LAK with a full core hole on r2SCAN geometries run on a-InGaZnO4 (cooling rate 3 K/ps), O atom (neighbours In at 2.09 Å (which has 4 O), In at 2.16 Å (6 O), In at 2.17 Å (6 O), In at 2.39 Å (6 O)), no defects, quench #3, broadening = 1 eV, energy calibrated to expt. ZnO peak (remark: not checked against measurements; a learned potential made the glass) finished: O K-edge XAS peak cross-section (1st of 3 peaks) = 0.83 Mb, σ_peak (O K-edge, 2nd of 3 peaks) = 0.81 Mb, O K-edge XANES peak cross-section (peak 3 of 3) = 0.36 Mb
ωB97M-V//r2SCAN+rVV10 run on methylated a-SiO2 (SiOCH model) with 2.8 Si-CH3 and 1.4 OH per nm², reaction [C8H17O3P]H* + Ru(EtCp)2 → [C8H17O3P]Ru(EtCp)* + EtCpH (Ru(EtCp)2 = bis(ethylcyclopentadienyl)ruthenium) at a full inhibitor layer of octylphosphonic acid (bound by OctPO3H2 + OH* → PC8H18O3* + H2O; 0.7 per nm²), supercell area of 1.45 nm² (remark: not checked against measurements; one patch of a glass that a learned potential made; the separated products may be too high; the slab may have a lower form) finished: reaction energy between isolated reactants and isolated products = 2.03 eV
PBEsol + Landauer transport run on asymmetric 35° grain boundary in hexagonal close-packed ruthenium with boundary planes (7 -9 2 13)/(-5 -1 6 17) (remark: the same calculation in r2SCAN missed its lab check) finished: AR = 0.708 fΩ m², electron reflection coefficient R (mean), (7 -9 2 13) side incidence = 54.6 %, electron reflection coefficient R (mean), (-5 -1 6 17) side incidence = 55.6 %, area-normalised Landauer conductance, G/A = 0.7788 ×10¹⁵ S/m²
transition-state theory on optB88-vdW//r2SCAN+rVV10 run on amorphous WO3 with 4.1 OH/nm² (model of the native oxide on W), reaction [C5H13O2Si]* + Ru(tmm)(CO)3 → [C5H13O2Si]Ru(tmm)(CO)2* + CO (Ru(tmm)(CO)3 = tricarbonyl(trimethylenemethane)ruthenium) at a full inhibitor layer of trimethoxy(propyl)silane (bound by Si(nPr)(OMe)3 + H* → SiC5H13O2* + CH4O; 2.0 per nm²), A = 1.46 nm², P = 10 Pa (remark: not checked against measurements; an unconfirmed saddle; one patch of a glass that a learned potential made; with estimated vibrations) finished: log k (base 10, k in s⁻¹) for the surface reaction from the adsorbed state at 250 °C = -5.0
r2SCAN run on bixbyite In2O3 in Ia-3, Li dopant on an In site, ground-state configuration in each charge state (remark: not checked against measurements) finished: lowest principal elastic dipole moment at charge 0 (positive sign: defect expands the lattice) = -9.6 eV, second-largest principal component of the elastic dipole tensor for charge state 0 (positive if the defect expands the lattice) = -2.1 eV, largest principal value of the elastic dipole tensor in charge state 0 (positive for lattice expansion) = 1.2 eV
HSE06 (partly with r2SCAN force constants) + T-matrix and Boltzmann transport run on wurtzite AlN in P63mc, interstitial Fe, charge +2, no free-carrier scattering, 1e20 defects/cm³, averaged over directions (remark: the same calculation in r2SCAN missed its lab check on dopants that give free carriers; the defect's scattering is probably a little low) finished: thermal conductivity (lattice part, 200 K) = 252 W/(m·K), thermal conductivity (lattice part, 400 K) = 130 W/(m·K), thermal conductivity (lattice part, 600 K) = 90.6 W/(m·K)
r2SCAN+rVV10 run on a free-standing (001) film of 4 cation layers cut from polar orthorhombic (Pca21) HfO2, polar axis c, with 2 H2O taken up on each face and 1 × (H⁺ taken off on the positive face and H⁺ added on the negative face) per 26 Å² cell (remark: not checked against measurements) finished: average cation–OH bond length for 2-fold coordinated OH on the negative polar surface = 2.18 Å, average Bader charge of OH coordinated to 2 cations on the negatively polarized surface = -0.68 e, mean metal–H2O distance for H2O bonded to 1 metal atom at the negative polar face = 2.24 Å, avg. Bader partial charge of H2O (bound to 1 cation, negative polar surface) = -0.02 e
a collision-limit estimate on CCSD(T)//PBE0-D3(BJ) run on the gas-phase reaction ZrCp2H2 → ZrCp2H + H (remark: not checked against measurements) finished: upper limit of log10 k∞ (k∞ in s⁻¹) at 200 °C = -14.8, upper limit of log10 k∞ (k∞ in s⁻¹) at 300 °C = -9.2, upper limit of log10 k∞ (k∞ in s⁻¹) at 400 °C = -5.3
scalar-relativistic ωB97M-V run on isolated neutral F–Xe diatomic system, lowest electronic state found, head-on collision, vs. center-of-mass energy (remark: not checked against measurements) finished: internuclear separation at closest approach for E = 1000 eV = 0.4917 Å, internuclear separation at closest approach for E = 3000 eV = 0.3238 Å
r2SCAN+rVV10 run on P21/c HfO2 co-doped with 3.12% La and 3.12% Al on the cation sublattice, charge-compensated by vacancies on 1.56% of O sites, stress-free, Hf30LaAlO63 SQS supercell, one configuration (remark: not checked against measurements) finished: bulk modulus (Voigt–Reuss–Hill average) = 191 GPa, Hill shear modulus, GH = 96 GPa
B2GP-PLYP-D3(BJ)//ωB97X-D3(BJ) run on gas-phase negative ion formation via e⁻ + ZrOI2 → ZrI2 + O⁻ (remark: not checked against measurements) finished: thermochemical threshold at 0 K = 6.37 eV
r2SCAN+rVV10 run on isolated Co adatom on a pseudomorphic Zn monolayer on Cu(111) (remark: not checked against measurements; the added element's arrangement is assumed) finished: adatom migration barrier for hopping in the most favourable direction = 0.045 eV
optB88-vdW//rev-vdW-DF2 run on CHCC(C)CHCHC* + O* -> CCHCHC(C)CC* + OH* on Ir (211) (remark: the same calculation in rev-vdW-DF2 missed its lab check) finished: activation energy Ea (reference: reactants adsorbed separately) = 1.66 eV
binary-encounter-Bethe (BEB) theory on Hartree-Fock orbitals with an ωB97M-V threshold run on gaseous MnCl(CO)3, name: tricarbonylchloromanganese (remark: not checked against measurements; its ionization threshold is unsure; Hartree-Fock's electronic state may differ from DFT's) finished: electron-impact TICS at 10 eV = 0.0600 Å², electron-impact TICS at 12 eV = 0.296 Å², electron-impact TICS at 15 eV = 1.12 Å², electron-impact TICS at 20 eV = 2.88 Å², electron-impact TICS at 30 eV = 6.83 Å², electron-impact TICS at 50 eV = 11.0 Å²
B2GP-PLYP-D3(BJ)//ωB97X-D3(BJ) run on the gas-phase dissociation SnH3(SMe) → SnH2(SMe) + H (remark: not checked against measurements) finished: 0 K bond dissociation energy = 3.00 eV
RPBE//r2SCAN+rVV10 run on ScF3(100) surface at its five-coordinated site, reaction Sc(HCOO)* + 2 F* → Sc vacancy + ScF2(HCOO)(g) at a top Sc atom (originally bonded to 5 F), cell area 1.62 nm² (remark: not checked against measurements; the vacancy's form may be peculiar to r2SCAN+rVV10) finished: E_des of the etch product = 4.66 eV
HSE06 run on an O vacancy near the interface of SiO2 on Si(111), 1.0 Å into the amorphous SiO2 from interface 2, at a site bonded to 2 Si (remark: one site in one model; not converged with the cell's size; this method missed its lab check) finished: effective Hubbard correlation energy U of the defect at charge +1 = -2.08 eV
r2SCAN+rVV10 + transition-state theory with a kT/h prefactor run on As DB (AsGaIn back-bonded) near Al2O3/In0.5Ga0.5As(001) with As termination, 1.4 Å into the In0.5Ga0.5As from interface 2, the lower As-terminated (001) face of In0.5Ga0.5As against Al2O3, total charge 0, reaction: among the atoms of As• + HCl, a step that breaks As-H and forms As-H (remark: one path at one site in one model; a more direct path may be much lower; not checked against measurements) finished: log10 of the ZPE-corrected forward rate constant in s⁻¹ at 125 °C = -5.2, log10 of the ZPE-corrected forward rate constant in s⁻¹ at 400 °C = 2.4, log10 of the ZPE-corrected reverse rate constant in s⁻¹ at 125 °C = -6.7, log10 of the ZPE-corrected reverse rate constant in s⁻¹ at 400 °C = 1.5
rev-vdW-DF2 run on the reaction Sc(CH3)Cl2* + H* → ScCl2* + CH4* on Al/Sc-terminated Al3Sc(111) (remark: the saddle is only one stage's, and another may be higher; DFT didn't follow the whole path) finished: r(Sc···C) of the scissile bond in the transition structure = 2.29 Å, forming C-H bond distance at the TS = 1.65 Å, magnitude of the TS imaginary frequency with the slab atoms held fixed = 933 cm^-1, net Bader charge of the adsorbate at the transition state = -0.78 e, ΔE_ZPE‡ for the forward reaction = -0.01 eV
ωB97X-D3(BJ) run on product complex (PC) for the ligand exchange VCl4(g) + Al(CH3)3(g) → V(CH3)Cl3(g) + Al(CH3)2Cl(g), calculated as a doublet finished: Al–Cl distance (bond formed in the reaction) = 2.27 Å, MBO(Al–Cl) for the bond formed during the reaction = 0.64
r2SCAN+rVV10 run on Si(100)-(2×1) slab with one OH at the same end of every dimer in a row and one H at the opposite end, Zr atom (bonded to 4 N, and to O of the surface) of intact adsorbed Zr(NMe2)4, surface coverage 0.85 nm⁻² (remark: at best metastable, as a reacted form is lower) finished: distance from Zr to its nearest bonded N neighbour = 2.04 Å, longest Zr-N bond distance = 2.15 Å, Zr–O bond length to the surface = 2.43 Å, height z (z = 0 at the top heavy atom of the adsorbate-free surface) = 2.4 Å
r2SCAN run on Al2O3, recoiling Al atom, corundum structure, bonded to 6 O, 190-atom cell at 0 K, kicked along [0.57 0.43 -1 -0.31], 3° from pointing at a bonded neighbour, on a line that passes 0.1 Å from the O atom 1.9 Å ahead, one trajectory after a recoil of 39.1 eV (remark: not checked against measurements) finished: stored defect energy after relaxation = 11.44 eV
PBEsol run on supported cluster of 6 tungsten atoms on bare β-Mo2N(001), energetically preferred flat adsorption geometry finished: shortest W-W internuclear distance in the cluster = 2.40 Å, shortest distance to a surface N atom = 2.01 Å, net Bader charge of the cluster = 0.55 e, Hirshfeld net spin population N↑ − N↓ of the cluster = 0.0 μ_B, adhesion energy of the cluster to the support, without cluster relaxation energy (positive = attractive) = 20.37 eV
rev-vdW-DF2 run on zirconium silicide ZrSi2 in Cmcm, (110) surface, outer planes as cut: Si/Si/Si/Si at depths of 0.0/0.7/1.1/1.8 Å, axes: 3.7 × 14.8 × 3.7 Å (remark: not checked against measurements) finished: surface energy (at mid-range chemical potentials) = 1.9 J m-2, surface energy (Si-poor limit) = 2.0 J m-2, surface energy (Si-rich limit) = 1.9 J m-2